In4Y2O9 [P-3c1] was studied in a search for hops corrected in HSE06 (with a learned potential, which alone relaxed some or all structures), where its HSE06 migration barrier of interstitial Cu along the lowest-energy path equals 1.11 eV.

Dy2Ru2O7 (dysprosium ruthenate) [Fd-3m] (ion: Cu, by: interstitial, directions: 1) was studied in a search for hops corrected in HSE06 (with a learned potential, which alone relaxed some or all structures), where its HSE06 migration barrier of interstitial Cu along the lowest-energy path equals 2.15 eV.